Simulation summary

Calculations on the complex formed by an yttrium substitutional on hafnium and a lithium interstitial defect (Y_Hf–Li_i) in monoclinic HfO2 in P2_1/c, no. 14 (charge -1, spin 1/2, about C1 symmetry, nucleus: Hf with 7 O at 2.08 to 2.26 Å, 3.21 Å from the atom with the most spin) with DD-PBE0 on HSE06 geometries (remark: this charge is never the stable one) yield a net spin on the atom (in its Voronoi cell) of 0.154 electrons. With DD-PBE0 on HSE06 geometries, we obtain for the complex formed by a phosphorus substitutional on silicon and a silicon vacancy (PSi–VSi) in 3C-SiC (3C polytype, charge 0, spin 3/2, about Cs symmetry, nucleus: Si with 4 C at 1.84 to 1.90 Å, 1.84 Å from the atom with the most spin) a net spin on the atom (in its Voronoi cell) of 0.011 electrons. Calculations on Y on Hf's site next to interstitial H in HfZrO4 in Pc (polar orthorhombic phase, Hf and Zr in alternate (001) planes, charge -1, spin 1/2, about C1 symmetry, nucleus: Zr with 7 O at 2.10 to 2.30 Å and 1 H at 2.57 Å, with the most spin) with DFT-HSE06 (remark: this charge is never the stable one) yield a net spin on the atom (in its Voronoi cell) of 0.338 electrons, a net s spin on the atom (in its PAW sphere) of 0.033 electrons, a net p spin on the atom (in its PAW sphere) of 0.004 electrons, a net d spin on the atom (in its PAW sphere) of 0.259 electrons and a net f spin on the atom (in its PAW sphere) of 0.001 electrons.